Computed values

At the r2SCAN level, CdMg<sub>3</sub>Zn<sub>2</sub>O<sub>6</sub> (#8) shows a calculated band gap of 2.05 eV.
At the r2SCAN level, Ta<sub>4</sub>Pt<sub>4</sub>Al<sub>3</sub>In (#215) shows a calculated band gap of 0.84 eV.
According to PBEsol, a neutral H vacancy (10-fold site) in a sheet of LuH<sub>2</sub>Br (32-atom cell) (remark: doubtful: the moment doesn't fit the electron count, so bands are partly filled on this k-mesh) has a net spin moment of the cell of 0.778 μB and a largest spin moment on one atom of 0.033 μB.
According to PBEsol, Pd<sub>2</sub>Cu<sub>9</sub>Au<sub>3</sub> (#139) has an energy of formation of 0.06 eV per atom.
According to HSE06, Zn<sub>2</sub>SeTe (#160) has a lattice constant a of 4.190 Å, a lattice constant c of 20.53 Å, a density of 5.385 g/cm³, a mean distance to the nearest neighbour of 2.517 Å and a mean distance from Te to its 4 nearest neighbours of 2.621 Å.
At the HSE06 level, the (110) surface of Ti3SiO (Cmcm) (9.0 Å film) shows a calculated band gap of 0.00 eV.
According to HSE06, a neutral N vacancy (site 2 of 6) in GaAl<sub>5</sub>N<sub>6</sub> (#38) (48-atom cell, from the pure elements) (remark: doubtful: it includes the strain energy of another functional's geometry) has a defect formation energy of 5.75 eV.
According to PET-OMat-S (machine-learned potential), substitutional W on the Cu site (next to 4 Al and 4 Cu) in beta1-Cu<sub>3</sub>Al (#225) (1 in 24) has a substitution energy of 1.98 eV.
According to SevenNet-l3i5+D3(BJ) (machine-learned potential), substitutional Hg on the Ag site in CsRb<sub>2</sub>Ag<sub>3</sub>Bi<sub>2</sub> (#166) (1 in 12) has a substitution energy of -0.34 eV.
At the r2SCAN+rVV10 level, Sr3Ni4Ge4 (I-43m) shows a density of states within about 0.4 eV of the Fermi level of 0.585 states/eV per atom.
According to r2SCAN, a neutral Cd vacancy (site 2 of 3) in Cd<sub>3</sub>Se<sub>2</sub>Te (#43) (24-atom cell) has a calculated widest gap near the Fermi level of 1.020 eV and a calculated gap between filled and empty levels of 1.020 eV.
According to r2SCAN+rVV10, a Sc<sub>4</sub>Pd<sub>2</sub>Al(0001) slab (#166) (7.3 Å film) (remark: doubtful: it includes the strain energy of another functional's geometry) has a surface energy of 1.14 J/m².
At the PET-MAD-S 1.6 (machine-learned potential) level, V<sub>2</sub>NbGa<sub>2</sub> (#127) shows an energy of formation of -0.25 eV per atom.
According to HSE06, Ga<sub>6</sub>Al<sub>2</sub>P<sub>2</sub>SiSb<sub>5</sub> (#38) (far pair) has a calculated widest gap near the Fermi level of 0.601 eV and a calculated gap between filled and empty levels of 0.000 eV.
According to PBEsol, substitutional Co on the Fe site in Fe<sub>3</sub>Sn (#194) (1 in 18) has a lattice constant a of 5.342 Å, a lattice constant c of 4.252 Å, a mean distance from the doped site to its 12 nearest neighbours of 2.634 Å and a change in volume per atom of -0.226 %.
At the HSE12s level, a TiVCrMn(110) slab (#99) (4.1 Å film) (remark: doubtful: it includes the strain energy of another functional's geometry) shows a surface energy of 2.99 J/m².